First-principles data

Q: What does dielectric-dependent r²SCAN hybrid on r²SCAN geometries give for Be interstitial at the As-core 30° Shockley partial dislocation in GaAs (gallium monoarsenide) (F-43m, No. 216) (Burgers vector 1/6⟨112⟩, line along ⟨110⟩, glide plane (111), core structure: glide set, with its core atoms paired along the line, one defect per 16.0 Å of line) (remark: the same calculation in r2SCAN missed its lab check in Si)?
A: The Eb to the dislocation (Eb > 0 attractive), EF at midgap, q_core = 0, q_bulk = +2 is 2.05 eV.

Task: estimate the r2SCAN meta-GGA result for H interstitial at the As-core 30° Shockley partial dislocation in AlAs (aluminium arsenide) (F-43m, No. 216) (Burgers vector 1/6⟨112⟩, line along ⟨110⟩, glide plane (111), core structure: glide set, with its core atoms paired along the line, one defect per 16.1 Å of line) (remark: this method missed its lab check in Si; includes the potential of a charged line, which depends on the cell).
Answer: binding energy to the dislocation in charge state -1 (positive = attractive) 1.45 eV and binding energy to the dislocation in charge state +1 (positive = attractive) 0.14 eV

Task: estimate the r²SCAN on PBEsol geometries result for germanium replacing rhodium at the pure edge (1/2)⟨110⟩ dislocation in Rh (elemental rhodium) (Fm-3m, No. 225) (Burgers vector b = 1/2⟨110⟩, ξ = ⟨112⟩, glide on (111), linear defect density of 1 per 9.3 Å) (remark: this method missed its lab check in other metals).
Answer: segregation energy to the dislocation, sign chosen so that positive means attraction 0.43 eV

Task: estimate the dielectric-dependent r²SCAN hybrid on r²SCAN geometries result for Ga-site Ni in the core of the 90° Ga-core Shockley partial in GaP (gallium monophosphide) (F-43m, No. 216) (Burgers vector 1/6⟨112⟩, line along ⟨110⟩, glide plane (111), core structure: glide set, with the double-period reconstruction, one defect per 15.4 Å of line) (remark: the same calculation in r2SCAN missed its lab check in Si).
Answer: Eb to the dislocation (Eb > 0 attractive), EF at midgap, q_core = 0, q_bulk = -1 0.47 eV

Q: What does HSE06 on r²SCAN geometries give for C-site S impurity at the 90-degree Shockley partial dislocation in C (carbon) (Fd-3m, No. 227) (Burgers vector 1/6⟨112⟩, line along ⟨110⟩, glide plane (111), core structure: glide set, with the double-period reconstruction, one defect per 10.1 Å of line) (remark: the same calculation in r2SCAN missed its lab check in Si)?
A: The Eb to the dislocation (Eb > 0 attractive), EF at midgap, q_core = 0, q_bulk = +1 is 4.25 eV, the binding energy to the dislocation in charge state +2 (positive = attractive) is 1.73 eV, the binding energy to the dislocation in charge state +1 (positive = attractive) is 3.26 eV, the binding energy to the dislocation in charge state 0 (positive = attractive) is 5.26 eV and the binding energy to the dislocation in charge state -1 (positive = attractive) is 6.28 eV.

Q: What does HSE06 on r²SCAN geometries give for B_Ga at the Sb core of the 90° Shockley partial dislocation in GaSb (gallium(III) antimonide) (F-43m, No. 216) (Burgers vector 1/6⟨112⟩, line along ⟨110⟩, glide plane (111), core structure: glide set, with the double-period reconstruction, one defect per 17.3 Å of line) (remark: the same calculation in r2SCAN missed its lab check in Si; an electronic state is unsure)?
A: The binding energy to the dislocation (positive = attractive) at a Fermi level 0.1 eV above the VBM is 0.37 eV and the binding energy to the dislocation (positive = attractive) at a Fermi level 0.58 eV above the VBM is 0.63 eV.

Task: estimate the r2SCAN meta-GGA result for Ca substituting for Ga at an undissociated basal screw dislocation in GaN (gallium mononitride) (P63mc, No. 186) (Burgers vector 1/3⟨11-20⟩, line along ⟨11-20⟩, core structure: shuffle set, in the middle of a six-membered ring, one defect per 12.7 Å of line) (remark: this method missed its lab check in Si).
Answer: binding energy to the dislocation in charge state -1 (positive = attractive) 1.77 eV and binding energy to the dislocation in charge state 0 (positive = attractive) 1.97 eV

Task: estimate the HSE06 on r²SCAN geometries result for C on Ge's site at the 90° Shockley partial in Ge (Fd-3m) (Burgers vector 1/6⟨112⟩, line along ⟨110⟩, glide plane (111), core structure: glide set, with the single-period reconstruction, one defect per 16.1 Å of line) (remark: the same calculation in r2SCAN missed its lab check in Si; an electronic state is unsure).
Answer: binding energy to the dislocation in charge state 0 (positive = attractive) 0.87 eV

Q: What does r2SCAN meta-GGA give for Si interstitial at the C-core 90° Shockley partial dislocation in SiC (carborundum) (F-43m, No. 216) (Burgers vector 1/6⟨112⟩, line along ⟨110⟩, glide plane (111), core structure: glide set, with the double-period reconstruction, one defect per 12.3 Å of line) (remark: this method missed its lab check in Si; an electronic state is unsure)?
A: The binding energy to the dislocation (positive = attractive) at a Fermi level 0.52 eV above the VBM is 4.74 eV and the binding energy to the dislocation (positive = attractive) at a Fermi level 1.72 eV above the VBM is 6.43 eV.

Q: What does DFT (PBEsol) give for Ir on Nb's site at the 1/2⟨111⟩ screw dislocation in Nb (Im-3m) (Burgers vector 1/2⟨111⟩, line along ⟨111⟩, one defect per 8.5 Å of line) (remark: the same calculation in r2SCAN missed its lab check in other metals; only the best place tried, as it's hardly bound or is repelled)?
A: The segregation energy to the dislocation, sign chosen so that positive means attraction is -0.09 eV.

Q: What does DFT (PBEsol) give for W on Al's site at the 1/2⟨110⟩ 60° dislocation in Al (Fm-3m) (Burgers vector 1/2⟨110⟩, line along ⟨110⟩, glide plane (111), one defect per 8.5 Å of line) (remark: the same calculation in r2SCAN missed its lab check; only the best place tried, as it's hardly bound or is repelled)?
A: The segregation energy to the dislocation, sign chosen so that positive means attraction is 0.00 eV.

Q: What does DFT (PBEsol) give for substitutional V on the Ir site at the 1/2⟨110⟩ 60° dislocation in Ir (iridium) (Fm-3m, No. 225) (Burgers vector b = 1/2⟨110⟩, ξ = ⟨110⟩, glide on (111), linear defect density of 1 per 8.1 Å) (remark: the same calculation in r2SCAN missed its lab check in other metals)?
A: The segregation energy to the dislocation, sign chosen so that positive means attraction is 0.24 eV.